Computed values

orthorhombic F5InNa2 (space group Cmcm, no. 63) by r2SCAN + SOC → r2SCAN gap with the coupling 5.63 eV
K2SmHoTe4 (space group P2/m) by r2SCAN+rVV10 shifted to the HSE06 gap → refractive index at 589 nm (perpendicular to the ab plane) 2.60, refractive index at 589 nm (along a) 2.94, refractive index at 589 nm (along b) 2.94
rhombohedral HgI4Pb2 (space group R-3m, no. 166) by r2SCAN+rVV10 → electron density of states mass 0.39 m_e, effective density of conduction states at 300 K 6.2e+18 per cm³, distance to the next conduction band 0.06 eV, hole mass 1.1 m_e, hole density of states mass 0.91 m_e, effective density of valence states at 300 K 2.2e+19 per cm³
tetragonal AuPd6Zr (space group P4/mmm, no. 123) by r2SCAN meta-GGA (remark: metallic, and in good metals electrons carry most of the heat) → bulk over shear modulus 3.06, longitudinal sound speed 4.59 km/s, transverse sound speed 2.19 km/s, mean sound speed 2.46 km/s, Debye temperature 292 K, minimum lattice thermal conductivity 0.79 W/(m K)
AgPbUS4 (space group Imma) by r2SCAN+rVV10 shifted to the HSE06 gap → refractive index at long wavelengths 3.11, electronic permittivity 9.68, refractive index at 589 nm 3.62, birefringence at long wavelengths 0.289, birefringence at 589 nm 0.516, onset of direct absorption at 1 per μm 1.27 eV
trigonal Al2FeOTi4 (space group P-3m1, no. 164) by r2SCAN meta-GGA → theoretical band gap 0.0 eV
triclinic CrO6Y2Zn (space group P-1, no. 2) by HSE06 hybrid DFT → sizes of the largest moments within atomic spheres (Cr) 1.68 μB
BaCu4TiO(PO4)4 (space group P4/nmm) by r2SCAN shifted to the HSE06 gap → refractive index at long wavelengths 1.77, electronic permittivity 3.13, refractive index at 589 nm 1.80, birefringence at long wavelengths 0.006, birefringence at 589 nm 0.000, Abbe number 33